First-principles data

crystal & case & functional & remark & thermodynamic charge-state transition energy (-1/-2) from the valence band top of Al$_{0.25}$Ga$_{0.75}$N [eV] \\
\hline
•N≡Ga2Al dangling bond with an added F, near the interface of Si$_{3}$N$_{4}$ on polar-face Al$_{0.25}$Ga$_{0.75}$N & distance from interface 2 1.0 Å, within Al$_{0.25}$Ga$_{0.75}$N, (000$\bar{1}$) N-face in contact with Si$_{3}$N$_{4}$ & r2SCAN meta-GGA & one site in one model; a lower structure may be missing; the passivant doesn't stay bonded at the defect; the defect moves or rebonds away from this site; its depth differs with its charge; the same calculation in HSE06 missed its lab check & 1.27 \\